Relaxed structures from a DFT study of tricarbonyl(1,3-cyclohexadiene)ruthenium adsorbed on amorphous HfO2 with 6.7 OH per nm²

They can include metastable forms and reference structures, such as a clean host or a free molecule. Learned potentials proposed many of the starting structures, and made any amorphous part.

A slab (C9H22Hf28O66Ru), relaxed in r2SCAN+rVV10 with the first 49 atoms held:
126
Lattice="11.0452 0 0 -0.3012 10.8186 0 0 0 34" pbc="T T F"
H 3.936 6.808 5
O 4.146 7.473 5.655
H 0.503 1.544 6.021
H 2.618 3.776 6.006
O 1.034 0.885 6.479
O 1.971 3.436 6.627
H 6.892 8.544 6.691
O 1.544 9.102 6.869
O 9.528 8.735 7.066
Hf 3.057 7.979 7.209
H 4.377 10.627 7.22
O 2.018 6.307 7.3
O 4.565 9.685 7.311
O 6.901 8.257 7.61
Hf -0.088 9.996 7.559
O 10.165 4.413 7.75
Hf 2.333 1.742 7.914
O 4.261 1.958 7.916
Hf 1.026 4.792 7.981
H 6.879 6.044 7.958
O 9.872 0.572 8.287
O 6.962 5.309 8.578
O 7.571 2.533 8.751
Hf 8.725 8.243 8.782
O 1.72 0.124 8.932
Hf 5.617 9.168 9.042
O 1.548 3.061 9.13
Hf 8.717 4.309 9.109
O 3.958 7.954 9.117
Hf 5.618 2.347 9.356
O 9.403 6.454 9.389
O 10.53 9.066 9.431
O 5.564 0.263 9.567
Hf 8.797 1.012 9.78
O 7.66 9.826 9.836
O 0.983 5.385 9.872
O 5.046 4.194 9.951
O 6.887 7.56 9.973
O 9.74 2.813 10.215
Hf 6.206 5.764 10.69
O 1.466 8.172 10.661
Hf 0.733 10.249 10.7
Hf -0.152 6.857 10.828
Hf 0.517 3.438 10.92
O 7.726 4.499 10.956
O 4.279 2.079 11.061
O 6.846 1.814 11.203
Hf 3.387 7.977 11.179
O 5.192 9.052 11.168
O 9.96 0.164 11.259
O 0.985 1.477 11.342
O 4.172 6.113 11.326
O 2.798 10.176 11.548
Hf 5.154 0.302 11.634
O 10.303 5.039 11.606
Hf 7.378 8.696 11.746
Hf 4.025 4.008 11.763
O 9.403 8.089 11.784
O 2.091 3.866 12.16
O 6.723 6.888 12.467
O 6.688 10.459 12.494
Hf 7.478 3.126 12.614
O 5.766 4.232 12.615
O 0.454 9.903 12.727
O 0.387 6.876 12.918
Hf 10.789 1.064 12.985
O -0.065 3.152 13.225
O 3.026 8.112 13.239
O 8.861 1.726 13.262
O 4.424 0.167 13.528
Hf 10.224 5.139 13.594
Hf 10.159 8.578 13.737
O 8.265 4.719 13.767
O 7.945 8.756 13.834
Hf 2.253 10.079 13.755
H 5.794 4.864 13.935
O 3.221 5.19 14.012
Hf 7.915 0.128 14.145
O 1.555 1.218 14.095
O 6.572 1.863 14.116
Hf 1.869 3.328 14.162
O 3.897 2.845 14.329
Hf 7.422 6.686 14.375
Hf 1.942 6.796 14.371
O 9.632 10.509 14.384
O 9.463 6.832 14.626
O 0.779 5.064 14.795
O 5.883 5.304 14.853
O 0.996 8.616 14.857
Hf 4.935 1.311 15.103
O 3.123 10.654 15.709
O 6.239 10.666 15.696
Hf 4.192 4.659 15.813
O 6.669 7.634 15.975
H 6.147 9.735 15.979
H 0.298 0.089 16.078
O 9.736 3.55 16.108
O 2.97 6.455 16.164
O 2.329 3.599 16.258
H 2.532 10.684 16.468
O 5.022 2.789 16.627
H 1.661 4.196 16.617
H 6.088 7.126 16.562
C 9.791 2.702 16.883
H 3.176 6.915 16.981
C 0.235 0.017 17.155
H 9.275 9.461 17.185
H 5.447 2.732 17.486
O 4.91 5.524 17.498
H 1.64 1.587 17.575
C 9.98 10.042 17.771
C 1.007 0.832 18.038
H 5.611 5.151 18.035
Ru 9.866 1.335 18.215
C 7.971 1.283 18.36
O 6.832 1.297 18.526
C 9.897 10.182 19.195
H 2.108 10.498 19.168
C 1.498 0.263 19.352
H 9.043 9.712 19.675
C 10.202 2.402 19.761
H 1.795 1.08 20.012
C 0.124 10.204 20.015
H 0.487 9.175 20.131
O 10.461 3.003 20.7
H -0.1 10.565 21.02
